Computed values

At the vdW-DF-cx level, rhombohedral Bi2SnTe4 (R-3m, #166) shows an energy of formation of -0.2 eV/atom. In the lab, it shows a formation enthalpy of -170.5 kJ/mol (298 K, EMF).
According to r2SCAN, tetragonal ErZnAsO(102) (P4/nmm, #129) (remark: 4f levels left out) has an ionization energy of 3.9 eV.